| formula | symmetry | functional | remark | ΔE_f [eV atom⁻¹] |
|---|---|---|---|---|
| CaFePdSi2 | I-4m2 | OFR2 | doubtful: it includes the strain energy of another functional's geometry | -0.59 |
| CuMgRuZn | No. 47 | AM05 | doubtful: it includes the strain energy of another functional's geometry | -0.02 |
| MoSSe3Ta | No. 156 | BEEF-vdW | doubtful: it includes the strain energy of another functional's geometry | -0.63 |
| Re3S4Se4Ti | No. 156 | rVV10 | - | -0.43 |
| AgHgAl2O4 | P-6m2 | SCAN | - | -2.17 |
| CaLi2Sn2Y | No. 164 | DFT-PBEsol | - | -0.65 |
| Cd2GeTe4 | No. 121 | DFT-PBEsol | - | -0.19 |
| Rb2CdTiO4 | I-4 | RPA@r2SCAN | - | -2.22 |
| Mg3ZnSeS2Te | C2 | DFT-PBEsol | - | -1.05 |
| Cu3Mo | No. 59 | DFT (LDA) | doubtful: it includes the strain energy of another functional's geometry | 0.33 |
| Al6C3N2 | No. 166 | SCAN+rVV10 | - | -0.70 |
| CSbZr6 | No. 148 | DFT (LDA) | - | -0.44 |
| GaInMn4 | No. 65 | SevenNet-l3i5 (machine-learned potential) | doubtful: it relaxed to a cell whose proportions differ from the given one's by over 8% | 0.05 |
| Co3Pt | No. 187 | PET-OMat-S (machine-learned potential) | - | 0.01 |
| HgS3TeZn3 | No. 160 | PET-MAD-S 1.6 (machine-learned potential) | - | -0.67 |
| AsBiCd2Rb2 | No. 99 | DFT-r2SCAN | - | -0.46 |
| AuCo8Hf3 | No. 160 | DFT-r2SCAN | - | -0.29 |
| Au2HgSeSiTe3 | No. 1 | DFT-HSE06 | doubtful: it includes the strain energy of another functional's geometry | -0.09 |
| Lu2Mg2O5 | No. 194 | DFT-r2SCAN | - | -3.31 |
| Ag3Li4Rh | No. 166 | DFT (LDA) | doubtful: it includes the strain energy of another functional's geometry | -0.13 |
| MoO4Pt | No. 13 | DFT-PBEsol | - | -1.31 |
| AsCuSe | No. 11 | DFT-r2SCAN | doubtful: the cell's symmetry or starting geometry may have kept it from a lower structure | 0.00 |
| PtTi2Se2Te4 | P-6m2 | DFT-HSE06 | doubtful: it includes the strain energy of another functional's geometry | -0.49 |
| InGaSb2 | P4/mmm | DFT-PBEsol | - | 0.05 |